crystal & symmetry & case & theory & result \\
\hline
Ti7Ni6 & R-3m & (10-11) surface, 12.3 Å film & HSE06 hybrid DFT & density of states within about 0.2 eV of the Fermi level 0.787 states/eV per atom \\
WAl & - & slab cut parallel to the (001) plane, thickness t ≈ 11 Å & DFT (PBEsol) & density of states within about 0.2 eV of the Fermi level 0.568 states/eV per atom \\
(110)-oriented Nb$_{3}$IrPt$_{2}$ surface & P4/mmm & 7.9 Å thick film & r2SCAN+SOC & density of states within about 0.2 eV of the Fermi level 1.020 states/eV per atom \\
PdFeOTe & P4/nmm & - & DFT (PBEsol) & density of states within about 0.2 eV of the Fermi level 0.726 states/eV per atom; spin polarisation near the Fermi level -35.17 %; shear modulus (Hill average) 34.96 GPa; Young's modulus (Hill average) 95.03 GPa; elastic constant C11 248.1 GPa; elastic constant C12 159.8 GPa \\